Computed values

Task: estimate the r2SCAN ΔSCF result for an In atom (neighbours O at 2.10, 2.12, 2.13, 2.13 and 2.20 Å; nearest metal Ga at 2.91 Å; 2.89 Å from the defect) at interstitial H (charge +1; as a hydroxyl; nearest metals In at 2.6 Å, In at 2.6 Å, In at 2.9 Å, Ga at 3.1 Å and In at 3.1 Å) in InGaZnO$_4$ in a low-density amorphous state at 5.24 g/cm³ (remark: not checked against measurements; a learned potential made the glass; without the cell's charged background, about 0.2 eV higher per unit of positive charge).
Answer: core-level In 3d binding-energy shift (relative to its element's mean in the defect-free film) 0.32 eV